DFT results

Q: What does an optimally tuned hybrid (PBE-based, with a spin-orbit correction) give for tetragonal InAsS4 in I-4, no. 82?
A: The computed excess of the least direct gap over the band gap, by the optimally tuned hybrid is 0.35 eV.

Q: What does the study of adsorption in HSE06+D4 (starting from r2SCAN's structures) give for a (11-21)-oriented surface of hexagonal Sc3CuAl3Si2 in P-62m, no. 189 (remark: on one of two sides that nearly tie)?
A: The adsorption energy of H by HSE06+D4 is -0.81 eV and the adsorption energy of H less that of CH3 by HSE06+D4 is -0.47 eV.